Q: What does PBEsol+SOC give for VPd(100) surface (P4/nmm) (9.2 Å thick) (remark: doubtful: it includes the strain energy of another functional's geometry)?
A: The surface formation energy is 2.36 J m-2.